According to HISS, an O vacancy with added H and F near the a-Al2O3/a-SiO2 interface (1.2 Å into the a-Al2O3 from interface 1) (remark: one site in one model; shallow levels aren't counted; includes a wider rearrangement of the stack) has a stable charge with the Fermi level at the VBM of amorphous Al2O3 of 2 e and a stable charge with the Fermi level at the CBM of amorphous Al2O3 of 0.00 e.

At the transition-state theory on RPBE with r2SCAN+rVV10's prefactor level, a single Co adatom on 1 ML pseudomorphic Zn/Cu(100) (remark: not checked against measurements; a lower site may have been missed; the adatom is metastable, as it's lower once it enters or rearranges the surface; the adatom is partly embedded, or the surface buckles under it; the added element's arrangement is assumed; the prefactor is assumed, and may be tenfold off) shows a rate per path of exchange with a surface atom (25 °C) of 710000 s⁻¹, a rate per path of exchange with a surface atom (100 °C) of 1.6e+07 s⁻¹, a rate per path of exchange with a surface atom (250 °C) of 5.3e+08 s⁻¹ and a rate per path of exchange with a surface atom (400 °C) of 3.8e+09 s⁻¹.

At the LAK on r2SCAN geometries level, an O atom (of a hydroxyl; neighbours Ga at 1.85 Å (which has 4 O), In at 2.25 Å (4 O); H at 0.973 Å; 0.97 Å from the defect) at interstitial H (charge -1; as a hydroxyl; nearest metals Ga at 2.5 Å, Ga at 2.6 Å, In at 2.7 Å, In at 3.2 Å and Ga at 3.2 Å) in amorphous In-Ga mixed oxide with a molar In-to-Ga ratio of 1:2 (remark: such values missed their lab check; a learned potential made the glass; metals trap two of the electrons, and in HSE06 such forms are almost never as stable as charge +1) shows a quadrupole coupling C_Q of ¹⁷O of -6.55 MHz and a field-gradient asymmetry η of 0.77.

According to r2SCAN+rVV10//rev-vdW-DF2, the reaction Hf(NH2)CpCl3* → HfCpCl3* + NH2* on Hf/N-terminated HfN(100) (remark: the same calculation in rev-vdW-DF2 missed its lab check) has an activation barrier from the adsorbed reactant of 1.02 eV.

According to r2SCAN+rVV10, the band of the O-H stretch of weakly hydrogen-bonded OH bonded to In and Si (one mode per cell) at the reacting site after the step O-SiMe3* + InMe3 → O-InMe2* + SiMe4 (earlier: SiMe3(NMe2) binds at O-H and loses NMe2 as HNMe2) on OH-terminated α-cristobalite SiO2(101) with 4.9 single Si-OH groups per nm² (in-plane cell area of 1.6 nm²) (remark: such values missed their lab check in r2SCAN+rVV10; the product may have lower forms) has a harmonic wavenumber of 3606 cm-1 and a harmonic wavenumber with D in place of H of 2626 cm-1.

At the HSE06 level, Sr on Hf's site next to interstitial Li in monoclinic HfO2 (P21/c) (charge 0, spin 1/2, about C1 symmetry, nucleus: O with 3 Hf at 2.03 to 2.13 Å, 2.77 Å from the atom with the most spin) (remark: this charge is never the stable one) shows an isotropic ¹⁷O hyperfine coupling a of -3.51 MHz, an axial ¹⁷O hyperfine coupling b (A∥ = a + 2b) of -3.29 MHz, a net spin on the atom (in its Voronoi cell) of 0.018 electrons, a net s spin on the atom (in its PAW sphere) of 0.001 electrons and a net p spin on the atom (in its PAW sphere) of 0.015 electrons.

At the HISS level, low-density amorphous InGaZnO4 (4.75 g/cm³) with an O vacancy (remark: a learned potential made the glass; not checked against measurements) shows a standard deviation over sites of the lowest single-hop barrier (charge +2, the vacancy moves) of 0.35 eV.

According to RPBE on r2SCAN geometries, Mg diffusing by the vacancy mechanism in tetragonal Ru2Al3 (I4/mmm) (Al-site substitutional–vacancy pair, vacancy also on the Al site) (remark: not checked against measurements; an upper bound; activation energies built on it missed their lab check) has a migration barrier (within the (001) plane) of 1.00 eV, a upper bound on the migration barrier (in all three dimensions) of 3.29 eV and a top of the highest hop in which the guest moves (above the lowest guest-vacancy pair) of 0.48 eV.